optB88-vdW//rev-vdW-DF2 gives further O atom added to Mo(110) with an existing O coverage of 4.6 atoms nm⁻² (A = 1.75 nm²) (remark: the same calculation in rev-vdW-DF2 missed its lab check on clean surfaces) a formation energy (against H2O(g) and H2(g)) of -1.73 eV.

rev-vdW-DF2 predicts that CCHO adsorbed on the Ru(0001) surface (remark: this method missed its lab check) has a formation energy (against CH4(g), H2O(g) and H2(g)) of 2.30 eV.

DD-PBE0 predicts that the F_O defect in amorphous InGaZnO4 with a low mass density of 4.75 g cm⁻³ (O site with initial bond lengths O–Ga 1.84 and 2.02 Å, O–In 2.25 Å, O–Zn 2.35 Å, Fermi level at the CBM, chemical potentials from ½F2 and ½O2) (remark: a learned potential made the glass; not checked against measurements; one site in one model; includes a lasting rearrangement of the glass) has a formation energy (charge -1) of -0.24 eV.